Within r2SCAN+rVV10, K2CdBr3Cl in Immm is found to have a mean Bader basin volume (K) of 23.7 Å³, a mean Bader basin volume (Cd) of 15.7 Å³, a mean Bader basin volume (Br) of 43.0 Å³ and a mean Bader basin volume (Cl) of 30.7 Å³. CaV$_2$O$_6$ in #31 was studied in DFT-r2SCAN, where its mean Bader basin volume (Ca) equals 12.1 Å³, its mean Bader basin volume (V) equals 7.3 Å³ and its mean Bader basin volume (O) equals 15.5 Å³. Within DFT-r2SCAN, LaIrPtAl$_2$ in #129 is found to have a mean Bader basin volume (La) of 20.7 Å³, a mean Bader basin volume (Ir) of 26.5 Å³, a mean Bader basin volume (Pt) of 34.5 Å³ and a mean Bader basin volume (Al) of 7.0 Å³. Within DFT-r2SCAN, CaY$_8$ in #139 is found to have a mean Bader basin volume (Ca) of 18.6 Å³ and a mean Bader basin volume (Y) of 35.7 Å³. Within DFT-r2SCAN, La$_3$Cu$_4$As$_4$O$_2$ in #139 is found to have a mean Bader basin volume (La) of 20.2 Å³, a mean Bader basin volume (Cu) of 13.8 Å³, a mean Bader basin volume (As) of 23.3 Å³ and a mean Bader basin volume (O) of 13.4 Å³. FeNi6Al3 in P21/m was studied in DFT-r2SCAN, where its mean Bader basin volume (Fe) equals 10.8 Å³, its mean Bader basin volume (Ni) equals 14.4 Å³ and its mean Bader basin volume (Al) equals 5.7 Å³. La$_3$CoGa$_3$Si$_2$ in #189 was studied in DFT-r2SCAN, where its mean Bader basin volume (La) equals 22.2 Å³, its mean Bader basin volume (Co) equals 17.0 Å³, its mean Bader basin volume (Ga) equals 19.9 Å³ and its mean Bader basin volume (Si) equals 25.7 Å³. Within DFT-r2SCAN, La$_3$Rh$_4$In$_7$ in #12 is found to have a mean Bader basin volume (La) of 22.7 Å³, a mean Bader basin volume (Rh) of 23.8 Å³ and a mean Bader basin volume (In) of 22.0 Å³. Within r2SCAN+rVV10, CaPt$_2$Bi$_2$ in #11 is found to have a mean Bader basin volume (Ca) of 14.7 Å³, a mean Bader basin volume (Pt) of 26.7 Å³ and a mean Bader basin volume (Bi) of 27.2 Å³. Within DFT-r2SCAN, Na$_2$ZnAlF$_7$ in #74 is found to have a mean Bader basin volume (Na) of 9.0 Å³, a mean Bader basin volume (Zn) of 8.2 Å³, a mean Bader basin volume (Al) of 3.0 Å³ and a mean Bader basin volume (F) of 14.5 Å³. Ba$_4$Fe$_2$PtO$_{10}$ in #64 was studied in r2SCAN+U, where its mean Bader basin volume (Ba) equals 22.8 Å³, its mean Bader basin volume (Fe) equals 7.0 Å³, its mean Bader basin volume (Pt) equals 11.9 Å³ and its mean Bader basin volume (O) equals 13.2 Å³. Within DFT-r2SCAN, SrBiTeO6 in P-31c is found to have a mean Bader basin volume (Sr) of 18.1 Å³, a mean Bader basin volume (Bi) of 16.3 Å³, a mean Bader basin volume (Te) of 8.7 Å³ and a mean Bader basin volume (O) of 16.3 Å³.